Calculated properties

rev-vdW-DF2//r²SCAN+rVV10 gives the reaction Hf(NEtMe)4 → Hf(NEtMe)3* + NEtMe* (with further changes of bonds; Hf(NEtMe)4 = tetrakis(ethylmethylamido)hafnium) on bare C54-TiSi2(001) (1.57 nm² cell) (remark: not checked against measurements; its electronic state is in doubt; other bonds change too; the slab has a lower form) a reaction energy (from the separated reactants to the adsorbed products) of -2.81 eV.

HSE06 on r²SCAN geometries (VASP) gives magnesium on an indium site at a coherent twin boundary (CTB) on (111) in indium phosphide (F-43m, #216) (a rotation twin, charge -1) (remark: not checked against measurements; uncertain by about 0.005 eV from the potential step across the fault) a segregation energy (on the site nearest the fault plane, negative if bound, from the side of the polar fault on which the guest's energy is lower) of -0.002 eV and a segregation energy (on the lowest site near the fault, negative if bound, from the side of the polar fault on which the guest's energy is lower) of -0.003 eV.

r²SCAN + Landauer transport predicts that the Ti-doped Σ13 (510)[001] symmetric tilt GB in fcc Cu (substituting for Cu, 1.02 solute atoms per nm²) (remark: this method missed its lab check on pure metals' clean boundaries; what a magnetic solute adds depends strongly on the functional; the functionals differ on the solute's moment; may not be converged) has a specific resistance added to the clean boundary's of 0.123 fΩ m², a specific resistance of 0.235 fΩ m², a mean electron reflection probability of 21.0 % and a Landauer conductance per area of 0.8919 ×10¹⁵ S/m².

HSE06 hybrid DFT predicts that N_O-F complex near the a-Al2O3/a-InGaZnO4 interface (2.5 Å into the amorphous InGaZnO4 from interface 1) (remark: one site in one model; a nearby site is lower; a lower state of another sort isn't counted; includes a wider rearrangement of the stack; not checked against measurements) has a binding energy (positive if bound) relative to a free F atom (charge +2 before and after) of 3.03 eV.

transition-state theory on rev-vdW-DF2//r²SCAN+rVV10 gives the reaction Ru(EtCp)2 → C14H17Ru* + H* (by C-H scission; Ru(EtCp)2 = bis(ethylcyclopentadienyl)ruthenium) at a full inhibitor layer of methanesulfonic acid (bound by MeSO3H → CH3SO3* + ½ H2; 5.7 per nm²) on bare Ru(0001) (1.57 nm² cell, gas at 10 Pa) (remark: not checked against measurements; an inhibitor lifts off the surface, over an unknown barrier; assumes that the H is carried off; includes a rearrangement of the surface; the inhibitors move aside, over an unknown barrier; with estimated vibrations) a log10 of the net rate per site in s⁻¹, ignoring competing reactions (150 °C) of -14.2, a log10 of the net rate per site in s⁻¹, ignoring competing reactions (250 °C) of -11.8 and a log10 of the net rate per site in s⁻¹, ignoring competing reactions (350 °C) of -10.1.

r²SCAN on r²SCAN+rVV10 geometries predicts that a C atom (in a molecule with no bond to the surface; bonded to 2 H, O and C) of intact adsorbed EtOH on amorphous SiO2 with a surface OH density of 4.1 nm⁻² (coverage 0.69 per nm²) (remark: one small patch, and a learned potential made the glass; the surface is metastable, as it has a lower form) has a Bader charge of C (ground state) of 0.47 e, a Bader charge of C (with the core hole, counting its charge) of -0.59 e and an adsorbate's gain of Bader electrons with the core hole (which overstates the charge transfer) of 0.07.

PBEsol on r²SCAN geometries gives the extrinsic superlattice stacking fault on (111) in titanium aluminide (P4/mmm, #123) (with a shift of 1/6[11-2] on each of two neighbouring planes) (remark: the same calculation in r2SCAN missed its lab check) a fault energy of 145 mJ/m².

r²SCAN with HSE06 band edges predicts that the Fe interstitial in cubic boron arsenide (F-43m, #216) (in the growth that favours it most, with chemical potentials relative to the elements of -0.39 eV for Fe) (remark: a lower state may be missing; the defect may not keep this charge in a larger cell; not checked against measurements) has a formation energy with Fermi level at valence band top (charge +2) of 3.85 eV.